[PET-OMAD-S (machine-learned potential)] CuPt-type GaInP₂: lowest optical phonon at the zone centre (negative if imaginary) = 56.63 cm⁻¹
[DFT-LDA] nickel chloride (NiCl₂) (P3̄m1, #164): lowest optical phonon at the zone centre (negative if imaginary) = 184.6 cm⁻¹
[r2SCAN meta-GGA] gold aluminum sulfide (AuAlS₂) (P3̄m1, #164): lowest optical phonon at the zone centre (negative if imaginary) = -92.00 cm⁻¹
[PBEsol+D3(BJ)] CdBaC₂O₆ (R3̄m, #166): lowest optical phonon at the zone centre (negative if imaginary) = -92.87 cm⁻¹
[revPBE] MgSiNSb (P3m1, #156), uniaxial strain ∥ [0001]: +2%: lowest optical phonon at the zone centre (negative if imaginary) = 122.2 cm⁻¹
[DFT (PBE)] 4H-ZnS: lowest optical phonon at the zone centre (negative if imaginary) = 54.30 cm⁻¹, mean electronic relative permittivity = 5.884, long-wavelength refractive index (mean over directions) = 2.426, birefringence (extraordinary less ordinary index) = 0.011; vs experimental value: ZnS (cubic, F-43m): refractive index = 2.4 (at 632 nm, 298 K); ZnS (sphalerite, F-43m): electronic permittivity = 5.2; ZnS (wurtzite, P63mc): size of the birefringence = 0.004 (single crystal, at 1400 nm)
[DFT-LDA] niobium sulfide (NbS₂), two-dimensional structure: lowest optical phonon at the zone centre (negative if imaginary) = 230.2 cm⁻¹
[MACE-MPA-0 (machine-learned potential)] TiSiO₄ (Pmc2₁, #26): lowest optical phonon at the zone centre (negative if imaginary) = -41.86 cm⁻¹